crystal; symmetry; system; method; result; experimental value
hexagonal BaGeSb; P-6m2; at the lattice parameters of BaGeAs; PBEsol; "electronic density of states near the Fermi level (within about 0.2 eV) 0.521 states/eV per atom; orientationally averaged unscreened plasma frequency 5.186 eV; in-plane Drude plasma frequency 5.685 eV; intraband plasma energy for polarisation parallel to the c axis 4.005 eV; product of resistivity and electron mean free path, averaged over directions 14.27 10⁻¹⁶ Ω m²; in-plane ρ_0 × λ (⊥ c) 12.60 10⁻¹⁶ Ω m²"; -
A15 Ta3Au; Pm-3n; -1% biaxial strain in the (001) plane; TM; "electronic density of states near the Fermi level (within about 0.2 eV) 1.457 states/eV per atom; elastic strain energy 5.267 meV/atom; mean in-plane normal stress in the tension-positive convention -4.904 GPa"; -
MgYAlSn2; P3m1; -; HSE06; "electronic density of states near the Fermi level (within about 0.2 eV) 0.138 states/eV per atom; Voigt–Reuss–Hill shear modulus 32.00 GPa; Hill-averaged Young's modulus 80.90 GPa; elastic stiffness coefficient c11 103.3 GPa; elastic stiffness coefficient c12 41.66 GPa; elastic stiffness coefficient c13 32.20 GPa"; -
rhombohedral AuPd2RhMg4; R-3m; uniaxial ε_[0001] = +2%, ε_⊥ = 0; HSE06; "electronic density of states near the Fermi level (within about 0.2 eV) 0.369 states/eV per atom; elastic strain energy 3.626 meV/atom; uniaxial stress (+ tensile, − compressive) 3.470 GPa"; -
CdPtSn2O6; Cmmm; at 1.5 GPa; OFR2; electronic density of states near the Fermi level (within about 0.2 eV) 0.072 states/eV per atom; -
orthorhombic AlIrCoTi; Pmmm; -; LDA; "electronic density of states near the Fermi level (within about 0.2 eV) 0.750 states/eV per atom; average band velocity magnitude at E_F 2.939 10⁵ m/s; electron spin polarization in an energy window around E_F 2.59 %; maximum local spin moment 0.443 μB"; -
SrHgSn; P63mc; +2% uniaxial strain along [0001], other dimensions held; r2SCAN+SOC; "electronic density of states near the Fermi level (within about 0.2 eV) 0.121 states/eV per atom; elastic strain energy 0.795 meV/atom; uniaxial stress (+ tensile, − compressive) 0.402 GPa"; -
hexagonal Ag3Mg2Sr; P6/mmm; -; SCAN; electronic density of states near the Fermi level (within about 0.2 eV) 0.378 states/eV per atom; -
Mg3Pt3Ge; R-3m; on the lattice of Mg3Rh3Ge; PBEsol; electronic density of states near the Fermi level (within about 0.2 eV) 0.386 states/eV per atom; -
tetragonal Al2GaFe3; P4/mmm; -; vdW-DF-cx; "electronic density of states near the Fermi level (within about 0.2 eV) 1.109 states/eV per atom; electron spin polarization in an energy window around E_F -72.13 %; maximum local spin moment 0.809 μB"; -
cubic SnCuMgLi; F-43m; -; r2SCAN; "electronic density of states near the Fermi level (within about 0.2 eV) 0.154 states/eV per atom; average band velocity magnitude at E_F 8.351 10⁵ m/s; orientationally averaged unscreened plasma frequency 4.158 eV; product of resistivity and electron mean free path, averaged over directions 25.76 10⁻¹⁶ Ω m²"; -
tetragonal Ru2TaZr; P4/mmm; -; r2SCAN; "electronic density of states near the Fermi level (within about 0.2 eV) 0.761 states/eV per atom; average band velocity magnitude at E_F 3.681 10⁵ m/s"; -
cubic perovskite FeSrO3; -; +1.5% uniaxial strain parallel to [001]; r2SCAN; "electronic density of states near the Fermi level (within about 0.2 eV) 0.160 states/eV per atom; electron spin polarization in an energy window around E_F 17.79 %; maximum local spin moment 3.304 μB; elastic strain energy 1.331 meV/atom; uniaxial stress (+ tensile, − compressive) 2.748 GPa"; unstrained FeSrO3 (cubic perovskite, Pm-3m): ordered moment = 2.7 μB (for Fe, 77 K, stoichiometric, helical order)
monoclinic ordered In2S0.5Se0.5; C2/m; -; r2SCAN+rVV10; "electronic density of states near the Fermi level (within about 0.2 eV) 0.293 states/eV per atom; Voigt–Reuss–Hill shear modulus 18.38 GPa; Hill-averaged Young's modulus 47.30 GPa; polycrystalline Poisson's ratio ν (Hill average) 0.287; polycrystalline P-wave velocity 3.165 km s⁻¹; polycrystalline transverse sound velocity 1.731 km s⁻¹"; -
orthorhombic PdPtNi2V2; Pmm2; biaxial ε_∥ = -0.5%, (100) plane; OFR2; "electronic density of states near the Fermi level (within about 0.2 eV) 0.829 states/eV per atom; elastic strain energy 0.827 meV/atom; mean in-plane normal stress in the tension-positive convention -2.082 GPa"; -
Mg3Al; Fm-3m; -; PBEsol; "electronic density of states near the Fermi level (within about 0.2 eV) 0.392 states/eV per atom; average band velocity magnitude at E_F 11.41 10⁵ m/s"; -